Calculated properties

Task: estimate the DFT (PBE) result for a 2D slab of SnS<sub>2</sub>.
Answer: conduction band minimum below the vacuum level 5.24 eV

Task: estimate the PBE+D3(BJ) result for the (10-10) Li<sub>2</sub>HCl surface (#166) (3.8 Å thin film).
Answer: conduction band minimum below the vacuum level 1.69 eV

Task: estimate the r2SCAN meta-GGA result for a 2D slab of InGaSSe (#160) (1-layer slab) (remark: doubtful).
Answer: conduction band minimum below the vacuum level 3.78 eV

Q: What does optB88-vdW give for a 2D slab of HfZrS<sub>4</sub> (#12) (1-layer slab)?
A: The conduction band minimum below the vacuum level is 5.62 eV.

Experiment gives CsI (Pm-3m) an electron affinity of 0.1 eV.
Q: What does r2SCAN meta-GGA give for the (001) surface of CsI (Fm-3m) (15.6 Å film)?
A: The conduction band minimum below the vacuum level is 1.16 eV.

Q: What does r2SCAN meta-GGA give for the (010) NaAgCo<sub>2</sub>O<sub>4</sub> surface (#12) (5.7 Å thin film)?
A: The conduction band minimum below the vacuum level is 3.24 eV.

Task: estimate the DFT-LDA result for a 2D slab of MoWS<sub>4</sub> (#8) (2L) (remark: doubtful).
Answer: conduction band minimum below the vacuum level 4.37 eV

Task: estimate the rev-vdW-DF2 result for a sheet of SnGeSeTe (Pmc21) (2 layers) (remark: doubtful).
Answer: conduction band minimum below the vacuum level 3.69 eV

Experiment gives MgO (Fm-3m) an electron affinity of 1 eV.
Q: What does DFT (PBE) give for the (0001) surface of h-MgO (P63/mmc) (8.5 Å film)?
A: The conduction band minimum below the vacuum level is 2.22 eV.

Q: What does HSE06@PBE give for the (11-20) surface of Mg2PCl (P3m1) (9.9 Å film)?
A: The conduction band minimum below the vacuum level is 3.26 eV.

Task: estimate the DFT-LDA result for a 2D slab of PtS<sub>2</sub> (#164) (2L).
Answer: conduction band minimum below the vacuum level 5.04 eV

Q: What does DFT (PBEsol) give for the (11-20) Ga<sub>2</sub>AlP<sub>3</sub> surface (#156) (5.8 Å thin film)?
A: The conduction band minimum below the vacuum level is 5.09 eV.